Calculated properties

| Compound | Case | Method | Remark | Result |
|---|---|---|---|---|
| clean Mo(110) | reaction MoO2Cl2 → MoO2Cl* + Cl* at a full inhibitor layer of ethanethiol (bound by EtSH → C2H5S* + ½ H2; 5.9 per nm²), less one molecule per cell,, surface cell area 1.54 nm², p = 10 Pa | transition-state theory on rev-vdW-DF2//r2SCAN+rVV10 | not checked against measurements; from a constrained structure, not a true saddle; the rate leaves out the wait in a deeper state, so may be far too fast; the top may be a constrained point on the way into the layer; with estimated vibrations | log10 of the reverse rate constant in s⁻¹ (400 °C) -5.1; log10 of the reaction probability per collision (400 °C) -0.2 |
| clean Co(0001) | reaction Ru(EtCp)2 → C14H17Ru* + H* (by C-H scission; Ru(EtCp)2 = bis(ethylcyclopentadienyl)ruthenium) at a full inhibitor layer of bis(dimethylamino)dimethylsilane (bound by SiMe2(NMe2)2 → SiC6H17N2* + ½ H2; 0.7 per nm²), surface cell area 1.47 nm², p = 10 Pa | transition-state theory on optB88-vdW//r2SCAN+rVV10 | not checked against measurements; no path to this product was searched; the inhibitors move aside, over an unknown barrier; with estimated vibrations | log10 of the reverse rate constant in s⁻¹ (250 °C) 0.4 |
| clean Ru(0001) | reaction Hf(NMe2)4 → C8H23HfN4* + H* (by C-H scission; Hf(NMe2)4 = tetrakis(dimethylamido)hafnium) at a full inhibitor layer of hexafluoroacetylacetone (enol) (bound by Hhfac → C5HO2F6* + ½ H2; 2.5 per nm²), surface cell area 1.57 nm², p = 10 Pa | transition-state theory on rev-vdW-DF2//r2SCAN+rVV10 | not checked against measurements; a product has no bond to the surface, and might desorb; the inhibitors move aside, over an unknown barrier; with estimated vibrations | log10 of the reverse rate constant in s⁻¹ (250 °C) 1.1 |
| amorphous Al₂O₃ film surface with an areal OH density of 7.2/nm² | reaction O-H* + MoOCl4 → O-MoOCl3* + HCl at a full inhibitor layer of acetylacetone (enol) (bound by Hacac + OH* → C5H7O2* + H2O; 3.6 per nm²), surface cell area 1.11 nm², p = 10 Pa | transition-state theory on optB88-vdW//r2SCAN+rVV10 | not checked against measurements; a product has no bond to the surface, and might desorb; from a constrained structure, not a true saddle; one patch of a glass that a learned potential made; the slab has a lower form; with estimated vibrations | log10 of the reverse rate constant in s⁻¹ (400 °C) 11.0 |
| clean W(110) | reaction SiH(NMe2)3 → Si(NMe2)3* + H* (SiH(NMe2)3 = tris(dimethylamino)silane) at a full inhibitor layer of (dimethylamino)trimethylsilane (bound by SiMe3(NMe2) → SiC5H14N* + ½ H2; 2.0 per nm²), less one molecule per cell,, surface cell area 1.48 nm², p = 10 Pa | transition-state theory on optB88-vdW//r2SCAN+rVV10 | not checked against measurements; from a constrained structure, not a true saddle; with estimated vibrations | log10 of the reverse rate constant in s⁻¹ (250 °C) 8.4; log10 of the reaction probability per collision (250 °C) 0.0 |
| bare C54-TiSi2(001) | reaction EtOH → OEt* + H* (by O-H scission; EtOH = ethanol), 1.57 nm² cell, gas at 10 Pa | transition-state theory on rev-vdW-DF2//r2SCAN+rVV10 | this method missed its lab check on sticking probabilities; other bonds change too; the slab has a lower form | log10 of the reverse rate constant in s⁻¹ (250 °C) 1.8 |
| bare TiN(100) | reaction [C4H9S]* + MoCl5 → Cl* + [C4H9S]MoCl4* at a full inhibitor layer of butanethiol (bound by BuSH → C4H9S* + ½ H2; 5.6 per nm²), 1.78 nm² cell, gas at 10 Pa | transition-state theory on optB88-vdW//r2SCAN+rVV10 | not checked against measurements; from a constrained structure, not a true saddle; in the adsorbed product the ligand only bridges to the surface; other bonds change too; the reference layer relaxed to a lower form; the top may be a constrained point on the way into the layer; with estimated vibrations | log10 of the reverse rate constant in s⁻¹ (400 °C) 7.7 |
| amorphous HfO2 with 6.7 OH per nm² | reaction O-H* + Hf(NMe2)4 → O-Hf(NMe2)3* + HNMe2 (Hf(NMe2)4 = tetrakis(dimethylamido)hafnium), 1.19 nm² cell, gas at 10 Pa | transition-state theory on optB88-vdW//r2SCAN+rVV10 | r2SCAN+rVV10 missed its lab check on sticking probabilities; a lower path may exist; one patch of a glass that a learned potential made; with estimated vibrations | log10 of the reverse rate constant in s⁻¹ (250 °C) 2.8; log10 of the reaction probability per collision (250 °C) 0.0 |